Computed values

Bi3NbO7 (P-1), O vacancy, site 2i at 0.28 0.04 0.43 by r2SCAN with HSE06 band edges (remark: further charges may be stable; By its imaginary polar vibration the perfect crystal would distort at 0 K, and these numbers are for the undistorted form) → transition level (+2/0) above E$_{v}$ 2.70 eV, transition level (+2/0) below E$_{c}$ 0.81 eV